First-principles data

hexagonal WMoGe₂(11-20) surface (P-6m2, #187), slab thickness = 6.3 Å | optB88-vdW (remark: doubtful: it includes the strain energy of another functional's geometry) | surface energy 1.99 J/m2
cubic Fr₂KYBr₆(1 1 0) surface (Fm-3m, #225), slab thickness = 8.2 Å | PET-MAD-S 1.6+D3(BJ) (machine-learned potential) | surface energy 0.20 J/m2
Y5N (R-3m), (11-20) surface, 5.2 Å film | WC | surface energy 1.41 J/m2
orthorhombic YbAu₃(0 0 1) surface (Pmmn, #59), slab thickness = 5.2 Å | DFT (r2SCAN) (remark: doubtful: the cells may differ in a second way, such as a distortion that only some of them made, so their differences needn't come from the stated change) | surface energy 0.67 J/m2
tetragonal hafnium germanate (HfGeO₄) (I4₁/a, #88), (1 0 1)-oriented surface, slab thickness = 4.4 Å | hybrid DFT (HSE06) | surface energy 1.11 J/m2
ScPtGe (Pnma), (001) surface, 3.7 Å film | PET-OMat-S (machine-learned potential) | surface energy 1.32 J/m2
Cd2ZnS3 (P63mc), (10-10) surface, 6.9 Å film | DFT (r2SCAN) | surface energy 0.38 J/m2
triclinic Sc₅SeS₅(0 1 0) surface (P-1, #2), slab thickness = 16.4 Å | rVV10 (remark: doubtful: it includes the strain energy of another functional's geometry) | surface energy 1.57 J/m2